First-principles data

Ti6N5 [C2/m, monoclinic], neutral nitrogen vacancy (V_N) (site 2 of 3), 33-site supercell, μ_N at the N-rich limit by DFT-HSE06 (remark: doubtful: it includes the strain energy of another functional's geometry) -> E_f 3.57 eV
InSc2N3(010) slab [C2/c, monoclinic], slab thickness = 4.8 Å by HISS -> calculated band gap E_g 0.87 eV
AsOF [Pna21, orthorhombic], silicon dopant on an arsenic site (Si_As), sublattice concentration 1/8 by DD-r2SCANH -> calculated largest energy gap near the Fermi level 5.361 eV, calculated E_LUMO − E_HOMO 5.361 eV, total spin magnetic moment of the cell 1 μ_B, largest local magnetic moment (spin contribution) 0.315 μ_B
W3Nb [Immm, orthorhombic] by DFT-r2SCAN -> volume per atom 16.3 A^3/atom
NbPdSi [Pnma], (110) surface, 9.7 Å film by HISS (remark: doubtful: it includes the strain energy of another functional's geometry) -> specific surface energy 2.51 J/m2
Ru3Mo2Si3Ge2 [P2/m, monoclinic], neutral germanium-on-silicon antisite defect (Ge_Si) (next to 2 Ge, 4 Mo, 4 Ru and 4 Si), 30-atom supercell, elemental reference states by PET-MAD-S 1.6 (machine-learned potential) -> E_f 0.62 eV
Au4NpLaGe4 [Cmmm, orthorhombic] by DFT-HSE06 -> density of states N(E) averaged over approximately E_F ± 0.4 eV 0.249 states/eV per atom
SnFe5(10-10) slab [P-3m1, trigonal], slab thickness = 14.2 Å by HISS (remark: doubtful: it includes the strain energy of another functional's geometry) -> specific surface energy 1.77 J/m2
Zr3RuLi2 [P4/mmm] by DFT-PBEsol -> volume per atom 17.7 A^3/atom
GaPd2GdSi2 [Cmmm, orthorhombic] by DFT-PBEsol -> incompressibility 135 GPa
Au2Ag3 [C2/m], (001) surface, 9.1 Å film by DFT-HSE06 -> density of states N(E) averaged over approximately E_F ± 0.2 eV 0.279 states/eV per atom
HgCd2S2Se(100) slab [Cmc21, orthorhombic], slab thickness = 6.3 Å by DFT-HSE06 -> specific surface energy 0.36 J/m2
Al2Ga2S2TeSe3 [P1, triclinic] by PET-OMAD-S (machine-learned potential) -> G_VRH 20.78 GPa, isotropic Young's modulus in the Voigt–Reuss–Hill (VRH) scheme 50.57 GPa, highest phonon frequency at q = 0 for the cell used in the calculation 462.3 cm⁻¹, alloy formation enthalpy from the Cc parent compounds GaAlSSe2 and GaAlSTe2 2.046 meV atom⁻¹, Poisson's ratio (Voigt–Reuss–Hill average) 0.217, polycrystalline P-wave velocity 3.703 km s⁻¹
SnVS4 [P21/c, monoclinic], neutral vanadium vacancy (Vac_V), 24-atom supercell, elemental reference states by DFT-r2SCAN (remark: doubtful) -> E_f 3.71 eV
Pt4S3Se3Te2 [Cm, monoclinic], 2D form, 2 ML by r2SCAN+SOC (remark: doubtful) -> electron work function 5.30 eV
Ga2Ru2YB [P4/mmm, tetragonal], iridium dopant on a ruthenium site (Ir_Ru), sublattice concentration 1/8 by BLYP (remark: doubtful: it includes the strain energy of another functional's geometry) -> substitution energy E_sub -0.30 eV
Cs3PSe2S [Cm, monoclinic] by DFT-r2SCAN -> alloy formation enthalpy from the R3m parent compounds Cs3PS3 and Cs3PSe3 0.940 meV atom⁻¹
RhPCl2 [P3m1, trigonal], 2D form, 3 ML by PET-OMat-S+D3(BJ) (machine-learned potential) -> energy of cleavage 0.20 J/m2
AlZn4Pd5(110) slab [P4/mmm, tetragonal], slab thickness = 4.4 Å by HSE12s -> electron work function 4.47 eV
Mo7V [R-3m, rhombohedral], neutral vanadium vacancy (Vac_V), 32-site supercell by DFT-PBEsol -> density of states N(E) averaged over approximately E_F ± 0.4 eV 0.625 states/eV per atom
Ba3SiO [Imma, orthorhombic], neutral barium vacancy (V_Ba) (site 1 of 2), 30-site supercell by DFT-PBEsol (remark: doubtful: the moment doesn't fit the electron count, so bands are partly filled on this k-mesh) -> total spin magnetic moment of the cell 0.800 μ_B, largest local magnetic moment (spin contribution) 0.146 μ_B
GaAl2BN4 [I-4], (100) surface, 10.6 Å film by mTASK (remark: doubtful: a missing or small moment may come from starting with too little spin, or none) -> calculated band gap E_g 0.16 eV
Al4Au3La2Ge [C222, orthorhombic] by r2SCAN+SOC -> density of states N(E) averaged over approximately E_F ± 0.4 eV 0.382 states/eV per atom
NbTa2Ti3Ge4 [Amm2, orthorhombic] by OFR2 -> density of states N(E) averaged over approximately E_F ± 0.4 eV 0.401 states/eV per atom
InLa2Si2 [P4/mbm, tetragonal], gallium dopant on a silicon site (Ga_Si), sublattice concentration 1/12 by DFT-HSE06 -> substitution energy E_sub 0.06 eV
Ti2As [I4/mmm], (001) surface, 21.1 Å film by optB88-vdW -> electron work function 3.07 eV
GaInSc3N5 [Imm2, orthorhombic] by MS0 (remark: doubtful: it includes the strain energy of another functional's geometry) -> formation energy per atom -1.14 eV per atom
Au2Ni3CoMn2N [Fmm2, orthorhombic] by SevenNet-l3i5 (machine-learned potential) (remark: doubtful: it relaxed to a cell whose proportions differ from the given one's by over 8%) -> volume per atom 12.5 A^3/atom
Al2La3Mg(110) slab [P4/mmm, tetragonal], slab thickness = 7.9 Å by r2SCAN+SOC -> specific surface energy 0.90 J/m2
Ag2Al2STe3 [C2], P substituting for S, 1 in 6 by AM05 (remark: doubtful: it includes the strain energy of another functional's geometry) -> substitution energy E_sub 1.49 eV
Ga4N3As(010) slab [Cm, monoclinic], slab thickness = 6.7 Å by DFT-PBEsol -> specific surface energy 0.63 J/m2
CoIr3 [I4/mmm, tetragonal] by DFT-PBEsol -> net magnetic moment μ 0.31 Bohr magnetons per atom